Computed values

| compound | space group | method | E$_f$ [eV atom⁻¹] |
|---|---|---|---|
| CsBaNpO$_4$ | #107 | r²SCAN+U | -2.96 |
| NbON | C2/m | r²SCAN | -1.91 |
| La3Te5 | P63/mcm | r²SCAN+rVV10 | -1.76 |
| Pd8AlBi2 | C2/m | r²SCAN | -0.36 |
| NiSnTaO$_6$ | #102 | r²SCAN+U | -2.09 |
| NiAl$_2$Br$_8$ | #15 | r²SCAN+U+rVV10 | -1.08 |
| Sn$_4$Te$_3$Se | #65 | r²SCAN+rVV10 | -0.31 |
| Ba$_2$Cu$_2$CmNbO$_8$ | #123 | r²SCAN+U | -2.63 |
| Ni$_9$RuAl$_2$ | #123 | r²SCAN | -0.25 |
| RbAg$_3$SeS | #12 | r²SCAN | -0.52 |
| Ba$_2$Ag$_5$AmS$_6$ | #12 | r²SCAN | -1.17 |
| Hf2RhGa3 | Cm | r²SCAN | -0.64 |